Simulation summary

When a Ga atom (bonded to 4 O at 1.82 to 1.86 Å) (the lower in coupling of 2 such) in In-Ga-Zn oxide (amorphous, 1:3:6 metal atomic ratio) (pristine structure from quench run 7) is calculated with LAK on r²SCAN geometries (remark: such values missed their lab check; a learned potential made the glass), the C_Q (e²qQ/h) of ⁷¹Ga is 10.8 MHz. We ran LAK on r²SCAN geometries on a Ga atom (bonded to 4 O at 1.85 to 1.87 Å) in amorphous In-Ga-Zn oxide (In:Ga:Zn = 1:4:1) (defect-free, quenched sample 5) (remark: such values missed their lab check; a learned potential made the glass) and found that its C_Q (e²qQ/h) of ⁷¹Ga is 21.5 MHz. We ran r²SCAN on a Ga atom (bonded to 4 O; 3.31 Å from the defect) at interstitial H (charge +1; as a hydroxyl; nearest metals Zn at 2.5 Å, Zn at 2.6 Å, Ga at 3.3 Å, Zn at 3.4 Å and In at 3.4 Å) in a-InGaZnO4 at a low density of 5.24 g/cm³ (remark: such values missed their lab check; a learned potential made the glass; includes a lasting rearrangement of the glass) and found that its C_Q (e²qQ/h) of ⁷¹Ga is 11.3 MHz and its quadrupolar asymmetry parameter ηQ is 0.77. We ran LAK on r²SCAN geometries on a Ga atom (bonded to 4 O at 1.80 to 1.90 Å) (the higher in coupling of 2 such) in amorphous Ga2O3 (defect-free, quenched sample 8) (remark: such values missed their lab check; a learned potential made the glass) and found that its C_Q (e²qQ/h) of ⁷¹Ga is 19.2 MHz. When a Ga atom (bonded to 4 O; 3.57 Å from the defect) at interstitial H (charge -1; as H on metal; nearest metals Zn at 1.6 Å, Zn at 1.6 Å, Ga at 3.0 Å, Zn at 3.5 Å and Zn at 3.6 Å) in Ga-Zn-O in the amorphous phase (Ga:Zn at. ratio 1:2) is calculated with r²SCAN (remark: such values missed their lab check; a learned potential made the glass; usually not the lowest form at this charge; includes a lasting rearrangement of the glass), the C_Q (e²qQ/h) of ⁷¹Ga is -15.4 MHz and the quadrupolar asymmetry parameter ηQ is 0.85. We ran LAK on r²SCAN geometries on a Ga atom (bonded to 4 O at 1.84 to 1.98 Å) in In-Ga-Zn oxide (amorphous, 1:2:1 metal atomic ratio) (pristine structure from quench run 5) (remark: such values missed their lab check; a learned potential made the glass) and found that its C_Q (e²qQ/h) of ⁷¹Ga is 24.1 MHz. When a Ga atom (bonded to 4 O; 3.46 Å from the defect) at an O vacancy holding one H (charge +1; as H on metal; the missing O was bonded to 3 Ga; nearest metals Ga at 1.8 Å, Ga at 1.9 Å, Ga at 2.9 Å, Ga at 3.5 Å and Zn at 3.5 Å) in Ga-Zn-O in the amorphous phase (Ga:Zn at. ratio 2:1) is calculated with LAK on r²SCAN geometries (remark: such values missed their lab check; a learned potential made the glass; the sign means little, as η is near 1), the C_Q (e²qQ/h) of ⁷¹Ga is 7.9 MHz. When a Ga atom (bonded to 4 O; 3.94 Å from the defect) at an O vacancy holding one H (charge +1; as H on metal; the missing O was bonded to 2 In and 1 Zn; nearest metals In at 2.0 Å, Zn at 2.1 Å, In at 2.1 Å, Zn at 2.9 Å and Ga at 3.6 Å) in In-Ga-Zn oxide (amorphous, 2:1:2 metal atomic ratio) is calculated with HSE06 on r²SCAN geometries (remark: such values missed their lab check; a learned potential made the glass), the C_Q (e²qQ/h) of ⁷¹Ga is -18.3 MHz. When a Ga atom (bonded to 4 O at 1.82 to 1.96 Å) in Ga-Zn-O in the amorphous phase (Ga:Zn at. ratio 5:1) (pristine structure from quench run 6) is calculated with r²SCAN with semicore states (remark: such values missed their lab check; a learned potential made the glass), the C_Q (e²qQ/h) of ⁷¹Ga is -35.8 MHz. When a Ga atom (bonded to 4 O; 2.53 Å from the defect) at interstitial H (charge +1; as a hydroxyl; nearest metals Zn at 2.5 Å, Ga at 2.5 Å, Zn at 2.5 Å, Zn at 2.6 Å and Zn at 2.7 Å) in Ga-Zn-O in the amorphous phase (Ga:Zn at. ratio 1:5) is calculated with r²SCAN (remark: such values missed their lab check; a learned potential made the glass), the C_Q (e²qQ/h) of ⁷¹Ga is 26.7 MHz and the quadrupolar asymmetry parameter ηQ is 0.64. When a Ga atom (bonded to 5 O at 1.84 to 2.22 Å) in In-Ga-Zn oxide (amorphous, 2:3:1 metal atomic ratio) (pristine structure from quench run 7) is calculated with r²SCAN with semicore states (remark: such values missed their lab check; a learned potential made the glass), the C_Q (e²qQ/h) of ⁷¹Ga is 31.3 MHz. We ran r²SCAN with semicore states on a Ga atom (bonded to 5 O at 1.88 to 2.32 Å) in In-Ga-Zn oxide (amorphous, 3:2:1 metal atomic ratio) (pristine structure from quench run 5) (remark: such values missed their lab check; a learned potential made the glass) and found that its C_Q (e²qQ/h) of ⁷¹Ga is -18.7 MHz. When a Ga atom (neighbours O at 1.84, 1.85 and 1.88 Å; H at 1.52 Å; nearest metal In at 2.94 Å; 1.52 Å from the defect) at an O vacancy with one H 3.7 Å away (charge -1; as H on metal; the missing O was bonded to 2 Ga and 1 Zn; the metals nearest to the vacant site are Zn at 1.4 Å, In at 1.9 Å, Zn at 2.3 Å, Ga at 3.0 Å and Zn at 3.3 Å) in amorphous In-Ga-Zn oxide (In:Ga:Zn = 1:1:2) is calculated with LAK on r²SCAN geometries (remark: such values missed their lab check; a learned potential made the glass; metals trap two of the electrons, and in HSE06 such forms are almost never as stable as charge +1), the C_Q (e²qQ/h) of ⁷¹Ga is -29.3 MHz and the quadrupolar asymmetry parameter ηQ is 0.77. When a Ga atom (bonded to 4 O; 2.81 Å from the defect) at interstitial H (charge -1; as H on metal; nearest metals In at 1.8 Å, In at 2.0 Å, Ga at 2.8 Å, Ga at 2.8 Å and In at 3.2 Å) in In-Ga-O in the amorphous phase (In:Ga at. ratio 1:5) is calculated with HSE06 on r²SCAN geometries (remark: such values missed their lab check; a learned potential made the glass; usually not the lowest form at this charge; includes a lasting rearrangement of the glass), the C_Q (e²qQ/h) of ⁷¹Ga is -18.9 MHz. We ran r²SCAN on a Ga atom (bonded to 4 O; 3.55 Å from the defect) at an O vacancy (charge 0; the missing O was bonded to 3 Ga; nearest metals Ga at 1.5 Å, In at 2.2 Å, Ga at 2.8 Å, Ga at 2.9 Å and Ga at 3.4 Å) in In-Ga-O in the amorphous phase (In:Ga at. ratio 1:2) (remark: such values missed their lab check; a learned potential made the glass; the sign means little, as η is near 1) and found that its C_Q (e²qQ/h) of ⁷¹Ga is -17.4 MHz and its quadrupolar asymmetry parameter ηQ is 0.96. We ran r²SCAN on a Ga atom (bonded to 4 O; 3.21 Å from the defect) at an O vacancy holding one H (charge +1; as H on metal; the missing O was bonded to 2 In, 1 Ga and 1 Zn; nearest metals Ga at 1.7 Å, In at 2.2 Å, In at 2.5 Å, Zn at 2.5 Å and Ga at 3.2 Å) in In-Ga-Zn oxide (amorphous, 2:1:3 metal atomic ratio) (remark: such values missed their lab check; a learned potential made the glass) and found that its C_Q (e²qQ/h) of ⁷¹Ga is 16.9 MHz and its quadrupolar asymmetry parameter ηQ is 0.84.